{"compound": "a-InGaZnO4 cooled at a rate of 270 × 10¹² K/s", "system": "O atom (bonded to 3 Ga at 1.87 to 1.89 Å), defect-free, melt-quenched sample 5", "method": "r2SCAN meta-GGA", "remark": "such values missed their lab check; a learned potential made the glass", "electric quadrupole coupling constant C_Q of the O-17 nucleus [MHz]": 5.04, "asymmetry η_Q of the quadrupole coupling tensor": 0.36}